DFT results

Crystal	Case	Functional	Remark	Result
AB-type thermal TiSi2 ALD with TiBr4 (A) and SiH3Cl (B) on Si-terminated C49-TiSi2(021) (lattice constants a < c < b)	doses: 10 Pa for 2 s then 100 Pa for 10 s, with 5 s purges	a mean-field microkinetic model on optB88-vdW//rev-vdW-DF2 (worse than guessing on published processes)	this model missed its lab check; some by-products' volatility is assumed; saturation is unsure, as dense layers rebuild the surface; no growth of TiSi2; that may be false, as this functional puts deposition too far uphill	net GPC (Si, 200 °C) 0.074 atoms/nm²; net GPC (Ti, 200 °C) 0.037 atoms/nm²
thermal AB-cycle ALD of WSi2 (A = WCl5, B = Si2H6) on Si-terminated tetragonal WSi2(112)	doses: 10 Pa for 2 s then 100 Pa for 10 s, with 5 s purges	a mean-field microkinetic model on r2SCAN+rVV10//rev-vdW-DF2 (worse than guessing on published processes)	this model missed its lab check; some by-products' volatility is assumed; saturation is unsure, as dense layers rebuild the surface; self-limited growth; the amount may depend on the film's assumed reach	net GPC (Si, 400 °C) 3.2 atoms/nm²; net GPC (W, 400 °C) 1.6 atoms/nm²